First-principles data

Within r2SCAN, Zr4GaAl3 in Pmmm, no. 47 is found to have a density of states within about 0.4 eV of the Fermi level of 0.644 states/eV per atom.